According to r²SCAN, the v_Ta[0] defect (next to 4 Ta and 12 V) in trigonal TiTa3V8 (P3m1, #156) (36-atom host supercell, chemical potentials taken from the elemental phases) has an E_f of 6.00 eV. At the PET-OMat-S (machine-learned potential) level, the Al_Pb defect (site 2 of 2) in monoclinic Pb4CdTe5 (C2/m, #12) (substitution level 1/12) shows an energy of substitution of 0.39 eV. According to SevenNet-0+D3(BJ) (machine-learned potential), Ca4O3F2 (C2/m) has a volume per atom of 15.3 Å^3/atom. At the HSE level, the Si_C[0] defect in monoclinic Ge5Si2C (Cm, #8) (supercell size: 32 atoms) shows an electronic density of states near the Fermi level (within about 0.4 eV) of 0.012 states/eV per atom. At the r²SCAN level, the Ge_Au[0] defect (next to 1 Au and 2 Ge) in orthorhombic Ba2Au3Ge (Pmm2, #25) (supercell size: 24 atoms) shows a mean outward relaxation of the nearest neighbours around the defect of -0.081 Å and a largest host-atom relaxation distance of 0.135 Å. At the r²SCAN+D3(BJ)-ATM level, the V_Ca[0] defect in trigonal BaCa2P2 (P-3m1, #164) (supercell size: 45 atoms) shows a total spin magnetic moment of the cell of 2 μ_B and a largest local magnetic moment (spin contribution) of 0.385 μ_B. At the TM level, the V_Ag[0] defect (site 3 of 3) in monoclinic Pt2Ag3 (P2/m, #10) (supercell size: 30 atoms) shows an electronic density of states near the Fermi level (within about 0.4 eV) of 0.513 states/eV per atom. According to MGGAC, the Cu_Ni defect in tetragonal ScPd2Ni (P4/mmm, #123) (x_Cu = 25%) has an electronic density of states near the Fermi level (within about 0.4 eV) of 0.526 states/eV per atom, a near-EF spin polarization of -39.85 %, a total spin magnetic moment of the cell of 0.772 μ_B and a largest local magnetic moment (spin contribution) of 0.364 μ_B.